When the (110) surface of B2 ScIr in Pm-3m (11.3 Å film) is calculated with r²SCAN, the surface energy is 2.0 J/m².